Compound & Symmetry & Theory & Rate of change of the band gap with pressure [meV/GPa] & Calculated ∂Eg/∂(ln V) [eV] & Calculated change in the smallest direct energy gap per unit volumetric strain [eV] & Bulk modulus B [GPa] \\
\hline
Ga₄O₇Sn & Pmn2₁ & DFT (r2SCAN) & 21.0 & -0.88 & -1.72 & 41.9 \\
S₃Sc₂ & C2/c & DFT (r2SCAN) & -48.1 & 3.07 & 2.91 & 63.8 \\